[r2SCAN+rVV10] HfO₂ (polar orthorhombic Pca2₁) doped with Ba on 3.12% of the cation sublattice and charge-balanced by vacancies on 1.56% of O sites, (001) film at +2% biaxial strain, one quasi-random Hf31BaO63 cell, lowest unconstrained path found for polarization reversal in 32 formula units: transition-state cell volume normalised by the number of cation sites = 34.62 Å³, theoretical E_gap (at the transition state) = 4.4 eV
[r2SCAN+rVV10] wurtzite Zn0.67Mg0.33O with Ti on 2.08% of the cation sites and compensating vacancies on 2.08% of the cation sites, stress-free, one quasi-random Zn30Mg16TiO48 cell, lowest unconstrained path found for polarization reversal in 48 formula units: transition-state cell volume normalised by the number of cation sites = 22.67 Å³, axial ratio c/a at the transition state = 1.362, theoretical E_gap (at the transition state) = 2.0 eV
[r2SCAN+rVV10] wurtzite AlN with Sc on 16.7% of the cation sites, (0001) film at +3% biaxial strain, one quasi-random Al40Sc8N48 cell: cell volume normalised by the number of cation sites = 22.53 Å³, c/a axial ratio = 1.481, mean wurtzite u value = 0.4008, σ_∥ (mean in-plane stress, tensile positive) = 10.2 GPa
[r2SCAN+rVV10] tetragonal polymorph of Hf₀.₅Zr₀.₅O₂ (P42/nmc) with tin replacing 6.25% of the host cations, clamped to the polar phase's (001) plane at 0% biaxial strain, in its own lowest orientation, one quasi-random Hf15Zr15Sn2O64 cell: cell volume normalised by the number of cation sites = 33.56 Å³, σ_∥ (mean in-plane stress, tensile positive) = -0.2 GPa
[r2SCAN+rVV10] vacancy-compensated Ca-doped ZrO₂ in the antipolar Pbca structure, 3.12% Ca on cation sites, 1.56% V_O on O sites, clamped to the polar phase's (001) plane at +1% biaxial strain, in its own lowest orientation, one quasi-random Zr31CaO63 cell: cell volume normalised by the number of cation sites = 34.09 Å³, σ_∥ (mean in-plane stress, tensile positive) = 2.7 GPa
[r2SCAN+rVV10] tetragonal polymorph of Hf₀.₅Zr₀.₅O₂ (P42/nmc) with silicon replacing 12.5% of the host cations, stress-free, one quasi-random Hf14Zr14Si4O64 cell (remark: the tetragonal cell is distorted, and is tetragonal only on average): cell volume normalised by the number of cation sites = 33.05 Å³
[r2SCAN+rVV10] ZrO₂ (polar orthorhombic Pca2₁) doped with Zn on 6.25% of the cation sublattice and charge-balanced by vacancies on 3.12% of O sites, stress-free, one quasi-random Zr30Zn2O62 cell, uniform polarization reversal through the tetragonal structure: transition-state cell volume normalised by the number of cation sites = 33.70 Å³, theoretical E_gap (at the transition state) = 4.0 eV
[r2SCAN+rVV10] wurtzite Al0.75Sc0.25N with Ga on 16.7% of the cation sites, (0001) film at +3% biaxial strain, one quasi-random Al28Sc12Ga8N48 cell, lowest unconstrained path found for polarization reversal in 48 formula units: transition-state cell volume normalised by the number of cation sites = 23.31 Å³, axial ratio c/a at the transition state = 1.465, theoretical E_gap (at the transition state) = 2.9 eV
[r2SCAN+rVV10] vacancy-compensated La-doped HfO₂ in the antipolar Pbca structure, 12.5% La on cation sites, 3.12% V_O on O sites, stress-free, one quasi-random Hf28La4O62 cell: cell volume normalised by the number of cation sites = 34.29 Å³
[r2SCAN+rVV10] polar orthorhombic (Pca21) HfO2 with Lu on 12.5% of the cation sites and Nb on 12.5% of the cation sites, stress-free, one quasi-random Hf24Lu4Nb4O64 cell, uniform polarization reversal with the polar and spacer layers swapping roles (remark: another path to the same state is lower): transition-state cell volume normalised by the number of cation sites = 35.40 Å³, theoretical E_gap (at the transition state) = 3.9 eV
[r2SCAN+rVV10] ZrO₂ (polar orthorhombic Pca2₁) doped with Cr on 12.5% of the cation sublattice and charge-balanced by vacancies on 3.12% of O sites, stress-free, one quasi-random Zr28Cr4O62 cell, uniform polarization reversal with oxygen crossing the cation planes, through Pbcm (remark: includes an atom's hop to another site): transition-state cell volume normalised by the number of cation sites = 33.20 Å³, theoretical E_gap (at the transition state) = 1.9 eV
[r2SCAN+rVV10] tetragonal (P42/nmc) ZrO2 with In on 6.25% of the cation sites and compensating vacancies on 1.56% of the O sites, clamped to the polar phase's (111) plane at +2% biaxial strain, in its own lowest orientation, one quasi-random Zr30In2O63 cell (remark: the tetragonal cell is distorted, and is tetragonal only on average): cell volume normalised by the number of cation sites = 34.36 Å³, σ_∥ (mean in-plane stress, tensile positive) = 2.6 GPa
[r2SCAN+rVV10] Si-doped polar orthorhombic (Pca2_1) ZrO₂ with Si on 3.12% of the cation sites and uncompensated vacancies on 1.56% of the O sites, stress-free, one quasi-random Zr31SiO63 cell, uniform polarization reversal with the polar and spacer layers swapping roles: transition-state cell volume normalised by the number of cation sites = 33.84 Å³, theoretical E_gap (at the transition state) = 1.6 eV
[r2SCAN+rVV10] tetragonal (P42/nmc) Hf₀.₅Zr₀.₅O₂:Yb with Yb at a cation-site fraction of 12.5% and compensating V_O at an O-site fraction of 3.12%, stress-free, one quasi-random Hf14Zr14Yb4O62 cell: cell volume normalised by the number of cation sites = 33.39 Å³
[r2SCAN+rVV10] Hf₀.₅Zr₀.₅O₂ (polar orthorhombic Pca2₁) doped with Sc on 12.5% of the cation sublattice and charge-balanced by vacancies on 3.12% of O sites, (001) film at +2% biaxial strain, one quasi-random Hf14Zr14Sc4O62 cell: cell volume normalised by the number of cation sites = 34.40 Å³, mean displacement of the anions along the polar axis from the cubic fluorite positions = 0.211 Å, σ_∥ (mean in-plane stress, tensile positive) = 7.7 GPa
[r2SCAN+rVV10] hafnium-doped, cation-deficient AlN, hexagonal BN-like polymorph with planarity enforced, 6.25% dopant and 2.08% compensating vacancies on cation sites, stress-free, one quasi-random Al44Hf3N48 cell: cell volume normalised by the number of cation sites = 20.01 Å³, c/a axial ratio = 1.268
[r2SCAN+rVV10] tetragonal (P42/nmc) Hf0.5Zr0.5O2 with Si on 6.25% of the cation sites, clamped to the polar phase's (111) plane at +1% biaxial strain, in its own lowest orientation, one quasi-random Hf15Zr15Si2O64 cell (remark: the tetragonal cell is distorted, and is tetragonal only on average): cell volume normalised by the number of cation sites = 33.43 Å³, σ_∥ (mean in-plane stress, tensile positive) = 0.0 GPa
[r2SCAN+rVV10] lutetium-doped wurtzite GaN (50% of cation sites), stress-free, one quasi-random Ga24Lu24N48 cell, uniform polarization reversal through the layered hexagonal structure: transition-state cell volume normalised by the number of cation sites = 26.50 Å³, axial ratio c/a at the transition state = 1.299, theoretical E_gap (at the transition state) = 1.4 eV
[r2SCAN+rVV10] antipolar Pbca HfO₂ co-doped with 12.5% Sc on the cation sublattice and 6.25% F on the anion sublattice, stress-free, one quasi-random Hf28Sc4O60F4 cell: cell volume normalised by the number of cation sites = 32.92 Å³
[r2SCAN+rVV10] yttrium and niobium co-doped tetragonal-phase HfO₂ (P42/nmc), at 12.5% and 12.5% of cation sites, respectively, stress-free, one quasi-random Hf24Y4Nb4O64 cell: cell volume normalised by the number of cation sites = 33.51 Å³
[r2SCAN+rVV10] scandium and phosphorus co-doped tetragonal-phase Hf₀.₅Zr₀.₅O₂ (P42/nmc), at 3.12% and 3.12% of cation sites, respectively, stress-free, one quasi-random Hf15Zr15ScPO64 cell: cell volume normalised by the number of cation sites = 33.16 Å³
[r2SCAN+rVV10] polar orthorhombic (Pca21) HfO2 with Co on 3.12% of the cation sites and compensating vacancies on 1.56% of the O sites, stress-free, one quasi-random Hf31CoO63 cell, uniform polarization reversal with the polar and spacer layers swapping roles (remark: another path to the same state is lower): transition-state cell volume normalised by the number of cation sites = 35.15 Å³, theoretical E_gap (at the transition state) = 2.1 eV
[r2SCAN+rVV10] polar o-Hf₀.₅Zr₀.₅O₂ co-doped on the cation sublattice with Y (3.12%) and Ta (3.12%), stress-free, one quasi-random Hf15Zr15YTaO64 cell: cell volume normalised by the number of cation sites = 33.59 Å³, mean displacement of the anions along the polar axis from the cubic fluorite positions = 0.287 Å
[r2SCAN+rVV10] monoclinic (P21/c) HfO2 with Ca on 3.12% of the cation sites and compensating vacancies on 1.56% of the O sites, clamped to the polar phase's (111) plane at +2% biaxial strain, in its own lowest orientation, one quasi-random Hf31CaO63 cell: cell volume normalised by the number of cation sites = 33.33 Å³, σ_∥ (mean in-plane stress, tensile positive) = -2.4 GPa
[r2SCAN+rVV10] antipolar orthorhombic (Pbca) ZrO2 with Si on 12.5% of the cation sites, with the dopants filling adjacent cation planes in turn, normal to the polar phase's c axis, stress-free, Zr28Si4O64 cell: cell volume normalised by the number of cation sites = 33.12 Å³
[r2SCAN+rVV10] ZrO₂ (polar orthorhombic Pca2₁) doped with Yb on 6.25% of the cation sublattice and charge-balanced by vacancies on 1.56% of O sites, stress-free, one quasi-random Zr30Yb2O63 cell, uniform polarization reversal with the polar and spacer layers swapping roles (remark: 4f levels left out): transition-state cell volume normalised by the number of cation sites = 34.18 Å³, theoretical E_gap (at the transition state) = 4.1 eV
[r2SCAN+rVV10] wurtzite AlN with B on 16.7% of the cation sites, (0001) film at +2% biaxial strain, one quasi-random Al40B8N48 cell: cell volume normalised by the number of cation sites = 19.63 Å³, c/a axial ratio = 1.554, mean wurtzite u value = 0.3859, σ_∥ (mean in-plane stress, tensile positive) = 9.4 GPa
[r2SCAN+rVV10] zinc-doped wurtzite BeO (33.3% of cation sites), stress-free, one quasi-random Be32Zn16O48 cell: cell volume normalised by the number of cation sites = 16.54 Å³, c/a axial ratio = 1.621, mean wurtzite u value = 0.3778
[r2SCAN+rVV10] tetragonal (P42/nmc) HfO₂:Ca with Ca at a cation-site fraction of 6.25% and compensating V_O at an O-site fraction of 3.12%, clamped to the polar phase's (111) plane at +2% biaxial strain, in its own lowest orientation, one quasi-random Hf30Ca2O62 cell (remark: the tetragonal cell is distorted, and is tetragonal only on average): cell volume normalised by the number of cation sites = 33.66 Å³, σ_∥ (mean in-plane stress, tensile positive) = 3.9 GPa
[r2SCAN+rVV10] ZnO:Mg (50 cat%), layered hexagonal structure with the layers fixed flat, clamped to the wurtzite phase's (0001) plane at +3% biaxial strain, one quasi-random Zn24Mg24O48 cell: cell volume normalised by the number of cation sites = 21.44 Å³, c/a axial ratio = 1.324, σ_∥ (mean in-plane stress, tensile positive) = -9.9 GPa
[r2SCAN+rVV10] polar orthorhombic (Pca2_1) HfO₂, Ce on 6.25% of cation sites, dopants filling adjacent cation planes in turn, planes normal to the polar phase's c axis, stress-free, Hf30Ce2O64 cell, lowest unconstrained path found for polarization reversal in 32 formula units: transition-state cell volume normalised by the number of cation sites = 33.40 Å³, theoretical E_gap (at the transition state) = 2.4 eV
[r2SCAN+rVV10] polar orthorhombic (Pca21) HfO2 with Sr on 3.12% of the cation sites and compensating vacancies on 1.56% of the O sites, (111) film at -3% biaxial strain, one quasi-random Hf31SrO63 cell, lowest unconstrained path found for polarization reversal in 32 formula units: transition-state cell volume normalised by the number of cation sites = 32.27 Å³, theoretical E_gap (at the transition state) = 4.2 eV